formula, symmetry, method, computed band gap [eV]
ZrPoS, P3m1, HSE, 0.00
MnPd7, Fm-3m, r²SCAN, 0.00
Ni2Fe3W(PO4)6, R3, r2SCAN+U, 1.98
NaInGeS4, Cmcm, HSE, 2.53
C16H18, P2_1/c, HSE, 5.10
NaNi(SO4)F, C2/c, HSE, 5.76
PdGe4, P4/nbm, r2SCAN+rVV10, 0.00
Fe2Co7Ni, C2/m, r²SCAN, 0.00
K5As3O10, P2_12_12_1, r²SCAN, 4.07
Cu2GaAlO2(AsO4)2, P21, HSE, 4.41
Rb3LaF6, C2/m, HSE, 7.80
Ba13Sn8Si6P22, I-42m, HSE, 1.39
C8H6CdClN3O3S, P2_1, HSE, 5.27
V(C4O4)F·2H2O, P21/c, HSE, 2.97
CsCl3, R-3m, HSE, 3.81
AgBCl4, P-42c, HSE, 5.30
La3Rh2Zn9, Immm, r²SCAN, 0.00
NaLiMgSn, F-43m, HSE, 0.06
Sc4Bi2SbAs, P2/m, HSE, 0.00
Cs3Tl2PuO6, C2/m, r2SCAN+U, 2.14
fassinaite (Pb2(CO3)(S2O3)), -, HSE, 3.80
Mg14ZnMnO16, P4/mmm, HSE, 3.90
Cr2(CN2)3, R-3c, HSE, 3.00
Fr2UTe3, C2/m, r2SCAN+rVV10, 0.00